Computed values

When rhombohedral Nb2VMo2 (R-3m) is calculated with r2SCAN, the mean atomic volume is 16.0 Å³ per atom.
When monoclinic Ba2CuRhO6 (C2/m) is calculated with r2SCAN, the mean atomic volume is 13.4 Å³ per atom.